* Cu1 F7 Hf1 K1 [Cmcm]: r²SCAN net magnetic moment μ 0.00 μB/atom
* Cl8 Co1 Fe2 Rb1 [P-1]: r2SCAN+U+rVV10 net magnetic moment μ 0.50 μB/atom